First-principles data

We ran HSE06 with spin-orbit coupling on AgHg2Te2I [Imm2] and found that its fraction of the CBM spin texture along a single axis (HSE06) is 50 %, its HSE06 spin-splitting energy ΔE at the CBM is 78 meV, its HSE06+SOC band gap is 0.54 eV, its proportion of spin along one axis at the top of the valence band (HSE06 functional) is 55 %, its HSE06 spin splitting at the valence band maximum is 136 meV and its HSE06 linear spin-splitting constant α_CBM is 1.68 eV Å. When Ag2CdTeI2 [Imm2] (carriers: electrons) is calculated with a calculation of masses (PBEsol's bands fitted to HSE06's, with spin-orbit coupling), the minimum vertical separation between the two lowest conduction bands near the CBM (HSE06) is 2.07 eV and the HSE06 minimum same-k energy spacing from the lowest conduction band to the next near the conduction band minimum (up to 5 eV) is 2.07 eV. When BeGeP2 [P-4m2] is calculated with r2SCAN, the formation energy from the elements is -0.34 eV per atom. When NaAlO2 [I-42d] is calculated with evGW0, the calculated electronic band gap is 7.95 eV.